Formula  Symmetry  Case  Method  Distance from Cl to its nearest atom (in the bulk, charge +1) [Å]  Löwdin charge of Cl (in the bulk, charge +1) [e]
cubic Ge  #227  Cl_i at the core of the undissociated screw dislocation, Burgers vector 1/2⟨110⟩, line along ⟨110⟩, core structure: glide set, reconstructed with a double period, one defect per 16.1 Å of line  r2SCAN  2.27  -0.06